nitrogen–titanium neutral-atom pair in isolation, state: lowest found, energy reference: free atoms; scalar-relativistic CCSD(T) (remark: not checked against measurements); interaction energy at a separation of 0.35 Å: 964.3 eV; interaction energy at a separation of 0.4 Å: 699.2 eV; interaction energy at a separation of 0.45 Å: 520.4 eV; interaction energy at a separation of 0.5 Å: 388.6 eV; interaction energy at a separation of 0.6 Å: 212.5 eV; interaction energy at a separation of 0.7 Å: 115.7 eV
neutral Cl loss channel in DEA to gaseous SnCl2(NH3) leaving SnCl(NH3)⁻ as a loosely bound complex; PBE0-D3(BJ)//ωB97X-D3(BJ) (remark: not checked against measurements); thermodynamic threshold (T = 0 K): 3.20 eV
dissociative electron ionisation of an isolated TiF2Cl molecule into TiF2⁺, atomic chlorine and 2 outgoing electrons; B2GP-PLYP-D3(BJ)//ωB97X-D3(BJ) (remark: not checked against measurements); thermodynamic threshold (T = 0 K): 12.65 eV
[In(C2H3N3)(OH)(H2O)4]²⁺ in aqueous solution, octahedral, singlet, ligand bound by 1 ring N, protonated at ring N; ligand, in any protonation state: 1,2,4-triazole; B3LYP-D4/C-PCM with no outer waters; internuclear distance between the most positively charged H and the O bonded to it: 0.973 Å; zero-point vibrational energy: 455.3 kJ mol⁻¹; coordination number of indium: 6
amorphous In-Ga-Zn oxide (In:Ga:Zn = 1:3:6), Zn atom (bonded to 3 O; to 4 O without the defect; 2.37 Å from the defect) at an O vacancy holding one H (charge +1; as H on metal; the missing O was bonded to 1 In, 1 Ga and 2 Zn; nearest metals Ga at 1.9 Å, Zn at 2.0 Å, Zn at 2.4 Å, In at 2.8 Å and Zn at 3.6 Å); HSE06 on r2SCAN geometries (remark: such values missed their lab check; a learned potential made the glass); ⁶⁷Zn C_Q: 53.9 MHz
the gas-phase dissociative electron attachment e⁻ + YH(OMe)2 → YH(OMe) + OCH3⁻; r2SCAN-D4//ωB97X-D3(BJ) (remark: not checked against measurements); thermodynamic threshold (T = 0 K): 3.30 eV
scission of the B–O bond in the borosilicate glass model cluster B(OH)2-OSi(OH)3 by aqueous H2F3⁻, explicit solvation by 3 further H2O, 1 mol dm⁻³ etchant, by an associative mechanism; r2SCAN-D4/SMD//B3LYP-D4 (remark: this method missed its lab check; the change with temperature is unreliable); log10 of the per-bond transition state theory rate in s⁻¹ at 80 °C in 1 M etchant: 7.6
pristine W(110) compared with an amorphous Si3N4 surface carrying 4.3 NH2 and 4.3 NH groups per nm², initial uptake of Mo(CO)6 after the inhibitor iodoethane (100 Pa; a layer with a one-molecule gap in each cell wherever it stays), precursor gas at 10 Pa; transition-state theory on r2SCAN+rVV10 (no better than guessing on published processes) (remark: this method missed its lab check on sticking probabilities; first steps on ideal surfaces, not a film's selectivity; one patch of a glass that a learned potential made; the slab has a lower form; this approach missed its lab check on selectivity; uptake on W(110) may be too high); lg of the substrate-to-substrate uptake rate ratio, W(110) divided by Si3N4, T = 150 °C: 11.8; lg of the substrate-to-substrate uptake rate ratio, W(110) divided by Si3N4, T = 250 °C: 10.3; lg of the substrate-to-substrate uptake rate ratio, W(110) divided by Si3N4, T = 350 °C: 9.3
InGaZnO4 in a low-density amorphous state at 4.75 g/cm³, O atom (bonded to 3 In; 3.38 Å from the defect) at an O vacancy holding one H (charge +1; as H on metal; the missing O was bonded to 2 In and 1 Ga; nearest metals Ga at 1.8 Å, In at 2.3 Å, In at 2.4 Å, Ga at 3.3 Å and Zn at 3.4 Å); LAK on r2SCAN geometries (remark: such values missed their lab check; a learned potential made the glass); ¹⁷O quadrupolar coupling constant C_Q: 5.25 MHz
F in place of one Zr atom 4.3 Å below the Si-terminated ZrSi2(021) surface, axes c < a < b, F relaxes off the site; BEEF-vdW on rescaled rev-vdW-DF2 geometries (remark: the same calculation in rev-vdW-DF2 missed its lab check on pure metals); F_Zr defect formation energy with chemical potentials fixed by gas-phase HF minus ½ H2 for F and the elemental solid for Zr: 4.94 eV; solute segregation energy (zero at the corresponding site 4.6 Å deep, negative where this site is more stable): 0.25 eV
the reaction Cu(dmap)* → Cu* + dmap* on Cu(111), dmap: 1-dimethylamino-2-propoxide; RPBE//rev-vdW-DF2 (remark: this method puts whole depositions too far uphill); ΔE_rxn (species adsorbed separately): 0.52 eV
yttrium-doped wurtzite Al0.67Sc0.33N (8.33% of cation sites), fully relaxed, single Al28Sc16Y4N48 SQS, single domain; DFT-PBEsol (remark: the same calculation in r2SCAN+rVV10 missed its lab check); piezoelectric coefficient d33: 37.2 pm/V; piezoelectric coefficient d31: -13.7 pm/V; piezoelectric coefficient d15: -3.0 pm/V; substrate-clamped piezoelectric response d33,f along c: 16.28 pm/V
SiFN(CH3)2* dissociation to N(CH3)2* and SiF* on the silicon-terminated hexagonal MoSi2(10-11) surface; optB88-vdW//rev-vdW-DF2 (remark: the same calculation in rev-vdW-DF2 missed its lab check; no saddle was found on the path); activation energy along the proposed path, from the adsorbed reactant: 0.51 eV
amorphous In-Ga-Zn oxide (In:Ga:Zn = 3:1:2), In atom (with a share of the trapped electrons; neighbours O at 2.10, 2.12, 2.13 and 2.42 Å; nearest metal In at 2.67 Å; 2.7 Å from the defect) at interstitial H (charge -1; as a hydroxyl; nearest metals Zn at 2.5 Å, Ga at 2.6 Å, Zn at 2.6 Å, Zn at 2.6 Å and In at 2.7 Å); DFT-r2SCAN (remark: a learned potential made the glass; it may ionize in a larger cell; metals trap two of the electrons, and in HSE06 such forms are almost never as stable as charge +1; includes a lasting rearrangement of the glass); sphere-projected s population difference for the same atom (defective minus defect-free): 0.12
iron–tantalum neutral-atom pair in isolation, b = 0 trajectory on the lowest electronic state found, as a function of relative translational energy; scalar-relativistic ωB97M-V (remark: not checked against measurements); r_min at 300 eV: 0.837 Å; r_min at 1000 eV: 0.635 Å; r_min at 3000 eV: 0.4606 Å
(0001) surface of β-Si3N4 with NH2 and NH coverages of 6.0 and 6.0 nm⁻², Cl atom (in Cl2Si; bonded to Si; accepting 2 H bonds from N; one of 2 alike) of the adsorbed product of the step N-H* + N-SiCl3* → (N)2SiCl2* + HCl (earlier: SiCl4 binds at N-H and loses Cl as HCl), at a coverage of 0.67/nm²; r2SCAN on r2SCAN+rVV10 geometries (remark: the product may have lower forms); Q_Bader of Cl (ground state): -0.77 e; Bader charge on Cl in the core-hole state, including the charge of the hole: -0.03 e; change in adsorbate Bader electron population from the ground state to the core-hole state (overestimates electron transfer): 0.24; CLS_max − CLS_min for Cl 2p3/2 over like atoms (initial state): 0.21 eV
RuAl(110) with 1.0 Cl per nm² on its terrace, etch step *AlCl + *Cl → AlCl2(g) (the Al is an adatom, and takes Cl from the terrace), 1.00 nm² supercell; transition-state theory on r2SCAN+rVV10 (remark: not checked against measurements; a higher saddle may lie on the way; r2SCAN+rVV10's magnetism here may be an artefact; the products lie above the transition state); log10 of the rate constant for crossing the barrier (in s⁻¹) at 25 °C: 4.2; log10 of the rate constant for crossing the barrier (in s⁻¹) at 250 °C: 7.7; log10 of the rate constant for crossing the barrier (in s⁻¹) at 600 °C: 9.6
gallium(III) nitride, N_i, charge +1, Cs symmetry, local vibrational mode: the 2nd highest of 2, in a phonon gap; RPBE at r2SCAN's lattice (remark: its lab check passed, but had no case like this); harmonic vibrational frequency: 394 1/cm
La6Ge3I5 (space group C2/m, No. 12), relaxed using the r2SCAN functional, b the shortest axis and a the longest; r2SCAN + Boltzmann transport with a constant relaxation time (remark: this method missed its lab check on Hall coefficients for a constant mean free path; without dispersion, so weakly bound layers or chains may lie too far apart; so anisotropic that a polycrystal's value can lie far from the mean); direction-averaged ordinary low-field Hall coefficient R_H at 295 K (negative for electrons): -24.0 ×10⁻¹⁰ m³/C
F⁻-induced Si–Si bond scission in the silicon model cluster SiH2(OH)–SiH2SiH3 in water, explicit solvation by 3 further H2O, 1 mol dm⁻³ etchant, by an associative mechanism; DLPNO-CCSD(T)/CBS//B3LYP-D4 plus ωB97M-V/SMD solvation (remark: this method missed its lab check); G(product complex) − G(separated reactants) at 25 °C: -59.3 kJ mol⁻¹
I-adsorbed Ir(111) (θ = 1.3 I/nm², initially adsorbate-free surface), 0.76 nm² supercell; r2SCAN+rVV10; number of cleaved back bonds in the supercell: 0.0
gaseous WOF4; PBE0-D3(BJ); W-O bond distance, center to ligand: 1.666 Å; W-F bond distance, center to ligand: 1.843 Å; central W atomic charge from intrinsic atomic orbitals: 2.30 e; q_Bader(W), central atom: 3.28 e
a 2-atom Pd cluster on α-cristobalite SiO2(101) with 4.9 single silanols per nm², unreacted with the surface; HSE06+D3(BJ)//r2SCAN+rVV10 (remark: the same calculation in r2SCAN+rVV10 missed its lab check); energy of the heaped or upright form less the flat-lying form: 0.57 eV
interstitial H atom in the vicinity of the a-HfO2/a-In3GaZn2O8 interface, on the a-In3GaZn2O8 side, 3.0 Å from interface 1, bonds: 1 O at charge +1, 1 Hf and 1 Zn at charge -1; DFT-HSE06 (remark: one site in one model; a metastable level; its depth differs with its charge; this method missed its lab check; includes rebonding); vertical CTL (-1 → 0) referenced to the VBM of a-In3GaZn2O8: -0.18 eV; structural relaxation energy after vertical charging, q = -1 to q = 0: 1.30 eV; mass-weighted structural difference between the equilibrium geometries in charge states 0 and -1: 8.9 amu^½ Å
zinc-blende boron monophosphide (space group F-43m, No. 216), Y_B, neutral, Y relaxed off-center, defect concentration 1 × 10²⁰ cm⁻³; HSE06 (partly with r2SCAN force constants) + T-matrix and Boltzmann transport (remark: the same calculation in r2SCAN missed its lab check; may not be converged in the phonon mesh; from a small supercell, whose images affect the defect strongly); lattice thermal conductivity κ_L at room temperature in the mass-only approximation for defect scattering: 168 W/m-K; lattice thermal conductivity κ_L at room temperature including only the force-constant perturbation of the defect: 160 W/m-K
CHCHCO adsorbate on Rh(211); rev-vdW-DF2; shortest adsorbate-to-substrate C–Rh bond distance: 1.98 Å; shortest adsorbate-to-substrate O–Rh bond distance: 2.12 Å; intra-adsorbate C–H bond length: 1.10 Å; max. C-C bond length (adsorbate): 1.46 Å; intra-adsorbate C–O bond length: 1.27 Å
TaN(001)/m-HfO2(001)/TaN(001) MIM structure, model's only Hf atom bonded to four O and one Ta in the monoclinic HfO2(001) in a stack; PBEsol on r2SCAN geometries (remark: atoms' shifts narrowly missed their lab check; one small model of the interface; the stack has a lower, rebuilt form; the shift's zero is unsure by a few tenths of an eV; the frozen core made Hf's shifts 21% too large in test molecules); initial-state Hf 4f binding-energy shift (relative to the mean line 3 to 5.5 Å from the metal in the monoclinic HfO2(001)): 0.38 eV
Si(100)-(2×1):Cl with one Cl per dimer Si atom, one impact of a neutral 35 eV Ar atom, incident along the normal, on a line that passes 1.91 Å from Si 1.2 Å below the top and 0.14 Å from Si 2.5 Å below the top, slab at 0 K, depths below the host's highest atom, negative above it; r2SCAN molecular dynamics (remark: one trajectory, not a mean); potential energy gained by the system at time 31.4 fs: 1.27 eV; potential energy gained by the system at time 36.5 fs: 3.61 eV; potential energy gained by the system at time 48.7 fs: 18.18 eV; potential energy gained by the system at time 89.1 fs: 17.79 eV; potential energy gained by the system at time 254.7 fs: 15.34 eV; potential energy gained by the system at time 380.7 fs: 14.62 eV
an isolated pair of neutral Mg and Ti atoms, lowest electronic state found, the interaction energy over the bare nuclei's repulsion; scalar-relativistic r2SCAN (remark: not checked against measurements); screening function Φ(R = 0.15 Å): 0.369; screening function Φ(R = 0.2 Å): 0.282; screening function Φ(R = 0.25 Å): 0.221; screening function Φ(R = 0.3 Å): 0.180; screening function Φ(R = 0.35 Å): 0.150; screening function Φ(R = 0.4 Å): 0.120
MoO(HCl)N adsorbate on the mixed molybdenum/nitrogen termination of beta-Mo2N(001); rev-vdW-DF2 (remark: some starts fell apart, so it may be short-lived); intra-adsorbate Mo–O bond length: 1.83 Å
gas-phase ion-pair formation e⁻ + EtCpH → EtCp⁺ + H⁻ + e⁻, parent molecule: 1-ethylcyclopentadiene; r2SCAN-D4//ωB97X-D3(BJ) (remark: not checked against measurements; a ground state's spin is unsure); thermodynamic threshold (T = 0 K): 10.28 eV
elementary step CH2CCHCCH* + O* → CHCCHCCH* + OH* on Mo(110); harmonic transition-state theory on RPBE//rev-vdW-DF2; lg(k_f/s⁻¹) at 200 °C, site-normalised, unit coverages: -0.6; lg(k_f/s⁻¹) at 300 °C, site-normalised, unit coverages: 1.8; lg(k_f/s⁻¹) at 400 °C, site-normalised, unit coverages: 3.5; 300 °C reverse rate constant per site at unit coverages, log10(k/s⁻¹): 5.5